Computed values

formula, space group, theory, result
monoclinic ordered OsGa0.5Al1.5, "C2, No. 5", r2SCAN+rVV10, B_0 210 GPa
rhombohedral La2YThN4, "R-3m, No. 166", DFT-r2SCAN, magnetization M 0.00 μB per atom
NaGaAlAsTe2, Pmm2, G0W0 with spin-orbit coupling, computed electronic band gap 1.59 eV
orthorhombic Be2Zn3Al5As5Te5, "P2221, No. 17", DFT-r2SCAN, G 37 GPa; elastic modulus (E) 93 GPa